DFT results

crystal  case  theory  remark  segregation energy from its most stable site in bulk Ir (negative if bound) (most stable site) [eV]
Mn at the Σ9 (221)[11̄0] symmetric tilt grain boundary in fcc Ir  solute coverage 1.13 atoms/nm²  RPBE  the same calculation in r2SCAN missed its lab check  -0.10